Calculated properties

monoclinic (P21/c) ZrO2 with In on 3.12% of the cation sites and Ta on 3.12% of the cation sites, stress-free, one quasi-random Zr30InTaO64 cell
functional: r2SCAN+rVV10
average Bader charge of In: 2.04 e
average Bader charge of Zr: 2.68 e
average Bader charge of Ta: 3.03 e
average Bader charge of O: -1.34 e

amorphous indium hafnium zinc oxide with In:Hf:Zn = 3:1:2
functional: DFT-r2SCAN
remark: a learned potential made the glass; not checked against measurements
average Bader charge of In: 1.93 e
average Bader charge of Hf: 2.69 e
average Bader charge of Zn: 1.31 e
average Bader charge of O: -1.31 e

In-doped monoclinic HfO2 (P21/c) with In on 6.25% of cation sites and charge-compensating vacancies on 1.56% of O sites, film constrained in plane to the (001) net of the polar phase, biaxially strained by +2%, own lowest-energy orientation, alloy modeled by one Hf30In2O63 SQS
functional: r2SCAN+rVV10
average Bader charge of In: 2.00 e
average Bader charge of Hf: 2.72 e
average Bader charge of O: -1.36 e

amorphous oxide of indium and gallium, metal atomic ratio 3:1
functional: DFT-r2SCAN
remark: a learned potential made the glass
average Bader charge of In: 1.94 e
average Bader charge of Ga: 1.95 e
average Bader charge of O: -1.30 e

monoclinic ZrO2, space group P21/c, with In on 6.25% and Nb on 6.25% of cation sites, relaxed lattice parameters and positions (zero stress), one Zr28In2Nb2O64 SQS, no configurational averaging
functional: r2SCAN+rVV10
average Bader charge of In: 2.03 e
average Bader charge of Zr: 2.68 e
average Bader charge of Nb: 2.88 e
average Bader charge of O: -1.33 e

amorphous In-Ga-Sn-Zn oxide (In:Ga:Sn:Zn = 2:1:1:2)
functional: DFT-r2SCAN
remark: a learned potential made the glass; not checked against measurements
average Bader charge of In: 1.95 e
average Bader charge of Ga: 1.94 e
average Bader charge of Sn: 2.53 e
average Bader charge of Zn: 1.32 e
average Bader charge of O: -1.30 e

In-doped monoclinic HfO2 (P21/c) with In on 18.8% of cation sites and charge-compensating vacancies on 4.69% of O sites, relaxed lattice parameters and positions (zero stress), one Hf26In6O61 SQS, no configurational averaging
functional: r2SCAN+rVV10
average Bader charge of In: 2.00 e
average Bader charge of Hf: 2.72 e
average Bader charge of O: -1.35 e

In-substituted Pbca Hf0.5Zr0.5O2 (antipolar orthorhombic), In/(all cations) = 18.8%, compensating O vacancy site fraction = 4.69%, relaxed lattice parameters and positions (zero stress), one Hf13Zr13In6O61 SQS, no configurational averaging
functional: r2SCAN+rVV10
average Bader charge of In: 1.99 e
average Bader charge of Hf: 2.72 e
average Bader charge of Zr: 2.69 e
average Bader charge of O: -1.35 e

In/Ta co-doped tetragonal Hf0.5Zr0.5O2 (P42/nmc) with 6.25% In and 6.25% Ta on the cation sites, relaxed lattice parameters and positions (zero stress), one Hf14Zr14In2Ta2O64 SQS, no configurational averaging
functional: r2SCAN+rVV10
average Bader charge of In: 2.02 e
average Bader charge of Hf: 2.74 e
average Bader charge of Zr: 2.70 e
average Bader charge of Ta: 3.04 e
average Bader charge of O: -1.35 e

amorphous oxide of indium and zinc, metal atomic ratio 1:3
functional: DFT-r2SCAN
remark: a learned potential made the glass
average Bader charge of In: 1.91 e
average Bader charge of Zn: 1.29 e
average Bader charge of O: -1.28 e

In-doped monoclinic ZrO2 (P21/c) with In on 6.25% of cation sites and charge-compensating vacancies on 1.56% of O sites, film constrained in plane to the (001) net of the polar phase, biaxially strained by +2%, own lowest-energy orientation, alloy modeled by one Zr30In2O63 SQS
functional: r2SCAN+rVV10
average Bader charge of In: 2.00 e
average Bader charge of Zr: 2.68 e
average Bader charge of O: -1.34 e

amorphous InGaZnO4 of low density (5.53 g/cm³)
functional: DFT-r2SCAN
remark: a learned potential made the glass
average Bader charge of In: 1.94 e
average Bader charge of Ga: 1.94 e
average Bader charge of Zn: 1.31 e
average Bader charge of O: -1.30 e